DFT results

With r2SCAN meta-GGA, we obtain for an In atom (bonded to 5 O; 3.68 Å from the defect) at an O vacancy holding one H (charge +1; as H on metal; the missing O was bonded to 4 Zn; nearest metals Zn at 1.9 Å, Zn at 2.0 Å, Zn at 2.1 Å, Zn at 3.1 Å and Zn at 3.1 Å) in amorphous In-Zn-O with In:Zn = 1:5 (remark: such values missed their lab check, which had only other elements; a learned potential made the glass) a quadrupole coupling C_Q of ¹¹⁵In of -189 MHz and a field-gradient asymmetry η of 0.82.
With LC-ωPBE-D3(BJ)/SMD//B3LYP-D4 with no outer waters and a literature proton hydration energy, we obtain for [La(C₃H₃O₄)(H₂O)₈]²⁺(aq) ⇌ [La(C₃H₂O₄)(H₂O)₈]⁺(aq) + H⁺(aq) (ligand, in any protonation state: malonate) (remark: the same calculation in ωB97M-V/SMD missed its lab check; the method's mean absolute error on like measurements is 4.1 log units) a pKa at 25 °C of 4.6.
Calculations on germanium monotelluride (space group R3m, No. 160) (polar rhombohedral structure, in uniaxial strain normal to (11-20), lateral lattice held) with DFT (PBEsol) (remark: past the first instability in r2SCAN) yield a true tensile stress (at 24% tensile strain) of 10.2 GPa, a true tensile stress (at 27% tensile strain) of 10.2 GPa, a true tensile stress (at 30% tensile strain) of 10.1 GPa and a true tensile stress (at 33% tensile strain) of 9.73 GPa.
Calculations on a free-standing (101) film of 12 cation layers cut from polar orthorhombic (Pca21) Hf0.5Zr0.5O2 (polar axis c, Hf and Zr in alternate planes, 1×2 cell, with 1 × (O²⁻ added on the positive face and O²⁻ taken off on the negative face) per 74 Å² cell) with PBEsol on r²SCAN+rVV10 geometries (remark: not checked against measurements; the bare film is only metastable) yield an energy change from the bare film (per pair of charges put on the faces, negative if favorable) of -2.233 eV.
With RPBE on r²SCAN+rVV10 geometries, we obtain for a shorted capacitor of polar (Pca21) Hf0.5Zr0.5O2 (001) between O-ended RuO2(100) electrodes (8 cation planes thick, ordered alloy, rutile RuO2 strained to fit the film, abrupt single-domain model, polarization counted from cubic fluorite, with 1/2 N added for each outermost cation at its top interface) (remark: not checked against measurements; sensitive to spin) a difference between the polarities in the two interfaces' mean electron barrier (polarized up minus down) of 0.75 eV.
With r2SCAN meta-GGA, we obtain for an In atom (neighbours O at 2.09, 2.11, 2.14, 2.14 and 2.29 Å; nearest metal Ga at 3.08 Å; 3.05 Å from the defect) at an O vacancy with two H 3.0 Å away (charge +1; as H2; the missing O was bonded to 1 Ga and 2 Zn; the metals nearest to the vacant site are Ga at 1.8 Å, Zn at 2.6 Å, Zn at 2.8 Å, In at 3.1 Å and Ga at 3.7 Å) in low-density amorphous structure of InGaZnO₄ at 4.75 grams per cubic centimetre (remark: not checked against measurements; a learned potential made the glass; the structure isn't a minimum in HSE06; this method's Ga and In couplings were 30 to 70% too small in two measured radicals; the isotropic part lacks core polarization; this form is never the stable one in HSE06) an isotropic ¹¹⁵In hyperfine coupling of -22.9 MHz, a principal ¹¹⁵In hyperfine value (smallest in size) of -20.6 MHz, a principal ¹¹⁵In hyperfine value (middle in size) of -23.3 MHz and a principal ¹¹⁵In hyperfine value (largest in size) of -24.8 MHz.
With rev-vdW-DF2, we obtain for MoF₆* → MoF₅* + F* on H-precovered, Si-terminated Mo₃Si(110) (14.8 H/nm²) (A = 1.35 nm²) (remark: this method missed its lab check on clean surfaces' barriers; any barrier to entering the layer is left out) an energy of the transition state relative to the gas-phase reactant of -1.50 eV.
Calculations on Ga diffusion by exchange with a vacancy in molybdenum monocarbide (space group P6̄m2, No. 187) (replacing carbon, with a carbon-site vacancy as its partner) with r2SCAN meta-GGA yield a Bader charge of Ga (at the transition state) of -0.25 e, a magnetic moment of Ga (at the transition state) of 0 μB, a relaxation volume (at the transition state) of 12.9 Å³, a shortest Ga-Mo distance (at the transition state) of 2.32 Å and a shortest Ga-C distance (at the transition state) of 2.84 Å.
Calculations on the reaction O-H* + SiMe3(NMe2) → O-SiMe3* + HNMe2 (first ligand exchange) on amorphous SiO2 with 4.1 OH per nm² (1.45 nm² cell) with RPBE//r²SCAN+rVV10 (remark: r2SCAN+rVV10 missed its lab check on barriers; a barrierless path may exist; a higher saddle may lie on the way; one patch of a glass that a learned potential made; the saddle covers only a later part of the step; the saddle covers only part of the step) yield a reverse barrier (from the adsorbed products) of 1.23 eV.
Calculations on molybdenum atoms randomly occupying iridium lattice sites in iridium (space group Fm3̄m, No. 225) (5.8 defects per 100 lattice sites) with DFT (PBEsol) yield a typical distance from Mo to the nearest Mo of 3.48 Å, a typical distance from Mo to the nearest Ir of 2.67 Å and a typical distance from Ir to the nearest Ir of 2.69 Å.
With harmonic transition-state theory on RPBE//rev-vdW-DF2, we obtain for the reaction SiH2I2* → SiH2I* + I* on Si-terminated PtSi(011) (axes b < a < c) precovered with 4.4 PF3 per nm² (A = 1.58 nm²) (remark: the layer has a lower arrangement that the search missed; the surface itself rearranges; the layer rearranges into a higher form than its reference, and a lower one may exist; the search may have missed a lower arrangement of the layer; any barrier to entering the layer is left out) a log10 of the reaction probability per collision from the gas (300 °C, if the layer doesn't block it) of -22.7.
Calculations on a-Co₆₅Ti₃₅ (liquid-quenched, aligned initial moments, atoms fixed, σ = σ↑ + σ↓) with PBEsol + Kubo-Greenwood (remark: this method missed its lab check on glasses; spin mixing could raise it; a learned potential made the glass) yield a residual resistivity of 149 μΩ cm.
Calculations on a Ru dopant on an Al site in Al₄Sb₃As (space group P4̄3m, No. 215) (alloy with an ordered atomic arrangement) with DD-RSH-CAM (remark: spin-orbit coupling matters here, and is left out; less sure for a partly filled d or f shell; a charge may not be stable) yield a transition level above valence band (-1/-2) of 1.44 eV and a transition level below conduction band (-1/-2) of 0.04 eV.
With PBEsol on HSE06 geometries, we obtain for an O vacancy with added N (charge -1; 1.8 Å into the amorphous Al2O3 from the interface; nearest its centre are N at 0.0 Å, Al at 1.8 Å and Al at 1.8 Å) in a stack of amorphous InGaZnO₄ with an amorphous Al₂O₃ overlayer (remark: atoms' shifts narrowly missed their lab check; one small model of the interface) an initial-state O 1s binding-energy shift caused by the defect (mean over 2 atoms 2.9 Å from the defect's centre, the higher in value of 2 sorts there) of -0.39 eV, an initial-state O 1s binding-energy shift caused by the defect (one atom 3.0 Å from the defect's centre, the lower in value of 2 sorts there) of -0.57 eV, an initial-state O 1s binding-energy shift caused by the defect (one atom 3.0 Å from the defect's centre, the higher in value of 2 sorts there) of -0.35 eV, an initial-state O 1s binding-energy shift caused by the defect (one atom 3.1 Å from the defect's centre, the 3rd highest in value of 3 sorts there) of -0.44 eV, an initial-state O 1s binding-energy shift caused by the defect (one atom 3.1 Å from the defect's centre, the 2nd highest in value of 3 sorts there) of -0.38 eV and an initial-state O 1s binding-energy shift caused by the defect (one atom 3.1 Å from the defect's centre, the highest in value of 3 sorts there) of -0.28 eV.
Calculations on a surface Ga atom (bonded to 2 As, and to F of the adsorbate; 0.3 Å below the adsorbate-free surface's top heavy atom) beside reacted NF3 (split into FN (on As and Ga) and 2 × F (on Ga)) on bare (110) face of GaAs (at a coverage of 0.74/nm²) with PBEsol ΔSCF on r²SCAN+rVV10 geometries (remark: its lab check passed, but had no case like this; its calibration, in a metal, may not carry over; other products may be lower) yield a core-level Ga 2p3/2 binding energy (from the vacuum level of the adsorbate-free surface, calibrated to one measured line) of 1121.97 eV.
With TASK on r²SCAN geometries, we obtain for heavily doped ZnTe (F-43m) with 3.12% substitution of Te by Cl ([Cl] = 5.6×10²⁰ cm⁻³) (non-SOC calculation, ordered array of charge-neutral dopants, undoped r2SCAN+rVV10 cell parameters) (remark: not checked against measurements) an energy of the conduction valley at L relative to the band edge (undoped host) of 0.259 eV and a change on doping in the energy of the conduction valley at L relative to the band edge of 0.311 eV.
With DFT-LDA, we obtain for an anatase TiO₂ supercell of 12 formula units with 2 Mg and 4 Sb substituting for Ti (lowest-energy configuration found, zero stress) (remark: the same calculation in r2SCAN+rVV10 missed its lab check; these methods wrongly put other TiO2 phases below rutile) an energy relative to the rutile phase of 100.7 meV per formula unit.
With r²SCAN on r²SCAN+rVV10 geometries, we obtain for 2H-MoTe2 (P63/mmc) with F on 2.08% of the Te sites (5.4×10²⁰ cm⁻³) (bulk layered crystal, periodic array of neutral dopants, at the undoped r2SCAN+rVV10 lattice, site symmetry m, no spin-orbit coupling) (remark: not checked against measurements; another form is close in energy, and other methods may prefer it) a dopant scattering potential for electrons (rms matrix element times cell volume, between states 0.59 Å⁻¹ apart and 0.02 eV from the band edge) of 5 eV Å³.
Calculations on an O atom (bonded to 1 In, 1 Ga and 1 Zn; 3.33 Å from the defect) at an O vacancy holding one H (charge -1; as H on metal; the missing O was bonded to 1 In, 1 Ga and 1 Zn; nearest metals Zn at 2.2 Å, Ga at 2.2 Å, In at 2.5 Å, Ga at 2.8 Å and Zn at 3.1 Å) in amorphous InGaZnO_x (In/Ga/Zn molar ratio 1/4/1) with LAK on r²SCAN geometries (remark: such values missed their lab check; a learned potential made the glass; it may ionize in a larger cell; metals trap two of the electrons, and in HSE06 such forms are almost never as stable as charge +1) yield a quadrupole coupling C_Q of ¹⁷O of 3.74 MHz.
With r2SCAN meta-GGA, we obtain for In substituting for Si at the 90° Si-core basal Shockley partial in silicon carbide (space group P6₃mc, No. 186) (4H polytype, Burgers vector 1/3⟨1-100⟩, line along ⟨11-20⟩, glide plane (0001), core structure: glide set, with the double-period reconstruction, one defect per 12.3 Å of line) (remark: not checked against measurements) a transition level above the bulk valence band (+1/-1, at the core) of 0.71 eV and a transition level above the bulk valence band (0/-1, in the bulk) of 0.22 eV.
With PBEsol on HSE06 geometries, we obtain for the complex formed by O at a substitutional site and Mg at a substitutional site in diamond (carbon) (charge +1, spin 3/2, about Cs symmetry, nucleus: Mg with 1 O at 1.72 Å and 10 C at 1.87 to 2.58 Å, part of the defect, 2.35 Å from the atom with the most spin) (remark: the ground state is unsure; the isotropic part lacks core polarization) an isotropic ²⁵Mg hyperfine coupling a of 1.86 MHz and an axial ²⁵Mg hyperfine coupling b (A∥ = a + 2b) of 1.40 MHz.
Calculations on an intermediate of the gas-phase ligand exchange Al(CH3)2Cl + Al(N(CH3)2)3 → Al(N(CH3)2)(CH3)2 + Al(N(CH3)2)2Cl (singlet state, old and new bonds both present) with PBE0-D3(BJ)//ωB97X-D3(BJ) (remark: not checked against measurements) yield an enthalpy at 298 K relative to the separated reactants of -180.2 kJ/mol.
With r²SCAN+rVV10, we obtain for the reaction Si-O + HBr → Si-Br + H-O of one molecule with one Si-O bond in amorphous SiOCN (hydrogen content 11 at.%, cell composition Si₄₀O₄₀N₁₈C₁₀H₁₄) (molecule alongside, prior to cleavage of one 1.63 Å bond chosen for its low-lying saddle point, between the attacked Si (bonded to 4 O) and the leaving O (bonded to 2 Si, angle at O 144°)) (remark: the glass is a bond-switching model) a Bader charge of the attacked Si of 3.26 e, a Bader charge of the leaving O of -1.63 e, a Bader charge of the molecule's Br of -0.18 e and a Bader charge of the transferred H of 0.19 e.
Calculations on F on O's site next to Ge on Y's site in cubic Y2O3 (space group Ia-3) (charge 0, on the Y site with 6 O at 2.28 Å, atom: Ge with 3 O at 1.95 to 2.04 Å, part of the defect) with r2SCAN meta-GGA yield a Bader charge of Ge (ground state) of 1.29 e.
Calculations on intermetallic Ni₂Al₃ (space group P3̄m1, No. 164) (D5₁₃ lattice, pulled along [21̄1̄0], other five stress components held at zero) with r2SCAN meta-GGA yield a volume change (at 1% tensile strain) of 0.6 %, a volume change (at 2.5% tensile strain) of 1.5 %, a volume change (at 5% tensile strain) of 3.1 %, a volume change (at 7.5% tensile strain) of 4.7 %, a volume change (at 10% tensile strain) of 6.4 % and a volume change (at 12.5% tensile strain) of 8.3 %.
Calculations on Mg on Al's site in wurtzite AlN (space group P63mc) (net spin 1 μB at charge 0 and 0 μB at charge -1) with HSE06 hybrid DFT (remark: such values missed their lab check) yield an effective phonon energy (charge 0, along the 0/-1 configuration coordinate) of 53 meV, a relaxation energy (charge -1, from the geometry of charge 0) of 0.80 eV, a Huang Rhys factor (charge -1, from the geometry of charge 0) of 11, an effective phonon energy (charge -1, along the 0/-1 configuration coordinate) of 65 meV and an emission width at 0 K (electron capture at charge 0) of 0.60 eV.
Calculations on the P21/c monoclinic phase of HfO₂ with La dopants on 3.12% of cation sites and P co-dopants on 3.12% (stress-free, Hf₃₀LaPO₆₄ SQS supercell, one configuration) with r2SCAN meta-GGA yield a mean static permittivity (at fixed strain) of 18.4, a lowest principal static permittivity (at fixed strain) of 15.5, a middle principal static permittivity (at fixed strain) of 18.9 and a highest principal static permittivity (at fixed strain) of 21.0.
With HSE06 hybrid DFT, we obtain for interstitial C near the interface of SiO2 on 4H-SiC(11-20) (1.3 Å into the amorphous SiO2 from interface 2, bonded to 1 C + 1 H + 1 O + 1 Si at charge +2, bonded to 1 O + 2 Si at charge -2, Fermi level at the VBM of 4H-SiC, against graphite) (remark: one site in one model; includes a wider rearrangement of the stack; not checked against measurements) a formation energy (charge -1) of 7.45 eV and a formation energy (charge -2) of 11.27 eV.
With RPBE//rev-vdW-DF2, we obtain for Ta(NH₂)I₅(ads) → Ta(NH)I₅(ads) + H(ads) on ε-TaN(101̄1) (N termination) (remark: this method puts whole depositions too far uphill; a pose with a barely broken bond is lower) a reaction energy (each species adsorbed separately) of -0.22 eV.
With HSE06 hybrid DFT, we obtain for a Co dopant on a Sn site in rutile stannic oxide (charge -1, spin 2, about D2h symmetry, nucleus: Sn with 6 O at 2.06 to 2.07 Å, 5.86 Å from the atom with the most spin, mean of 4 alike) a net spin on the atom (in its Voronoi cell) of 0.000 electrons.
Calculations on a Zn atom (bonded to 4 O; 3.70 Å from the defect) at an O vacancy holding one H (charge +1; as H on metal; the missing O was bonded to 1 In and 3 Zn; nearest metals Zn at 1.8 Å, In at 2.1 Å, Zn at 2.5 Å, Zn at 2.6 Å and Zn at 2.9 Å) in amorphous In-Zn-O with In:Zn = 1:3 with HSE06 on r²SCAN geometries (remark: such values missed their lab check; a learned potential made the glass) yield a quadrupole coupling C_Q of ⁶⁷Zn of -24.0 MHz.
Calculations on La on Al's site next to Zr on Al's site in α-Al2O3 (space group R-3c) (in its lowest form at each charge) with HSE06 hybrid DFT (remark: the supercell may bias an open shell's anisotropy; its two charges lie on unlike sites or axes; not checked against measurements) yield a transition level above the valence band top at a hydrostatic volume change of -1.5% (0/-1) of 7.100 eV, a transition level above the valence band top at a hydrostatic volume change of +1.5% (0/-1) of 6.943 eV, a transition level above the valence band top at -2% biaxial strain in the (001) plane (0/-1) of 6.844 eV, a transition level above the valence band top at +2% biaxial strain in the (001) plane (0/-1) of 6.938 eV, a transition level above the valence band top at -1% strain under uniaxial stress along [100] in the most favourable orientation (0/-1) of 6.972 eV and a transition level above the valence band top at +1% strain under uniaxial stress along [100] in the most favourable orientation (0/-1) of 6.959 eV.